1. tetragonal intermetallic Ti4FeZn (P4/mmm): DFT (r2SCAN) calculated band gap 0.0 eV
2. CuPt-ordered GaAlAs2 (R3m): vdW-DF-cx volume 24 Å³/atom